[PBEsol] monoclinic Nb2Pb3O8 (C2, No. 5): average nearest-neighbor distance at the 4-coordinate Nb site = 1.859 Å